Calculated properties

When orthorhombic RuCo<sub>3</sub>Si<sub>8</sub> in Cmmm is calculated with DFT (PBEsol), the lattice parameter a is 7.577 angstrom, the cell length b is 10.95 angstrom, the lattice constant c is 3.783 angstrom, the density is 5.320 g/cm^3 and the average nearest-neighbor distance ⟨d<sub>NN</sub>⟩ is 2.306 angstrom. When rhombohedral LaSc<sub>2</sub>BiO<sub>6</sub> in R3 is calculated with r2SCAN+D3(BJ)-ATM, the theoretical band gap is 3.4 eV.